DFT results

[DD-r2SCAN] corundum (aluminum oxide), Ag at an interstitial site (Ag_i), net spin 1 μB at charge 0 and 0 μB at charge -1, in a metastable form at charge 0 (remark: one charge is never the lowest (negative U); such values missed their lab check): emission linewidth at 0 K for electron capture by the 0 charge state = 0.57 eV, spectral width of the emission at T = 0 K (h⁺ capture, initial q = -1) = 0.65 eV
[HISS] HfZrO4 (Pc), F on O's site, on the O site with 1 Hf + 2 Zr neighbours at a mean 2.11 Å, net spin 0 μB at charge +1 and 1 μB at charge 0, in a metastable form at charge +1 (remark: the host also self-traps holes; such values missed their lab check): spectral width of the emission at T = 0 K (h⁺ capture, initial q = 0) = 0.59 eV
[DFT-r2SCAN] 4H-silicon carbide, C–S complex (C_i–S_C), on the hexagonal site of C, net spin 1 μB at charge +1 and 0 μB at charge 0, in a metastable form at charge 0 (remark: such values missed their lab check): emission linewidth at 0 K for electron capture by the +1 charge state = 0.30 eV, spectral width of the emission at T = 0 K (h⁺ capture, initial q = 0) = 0.36 eV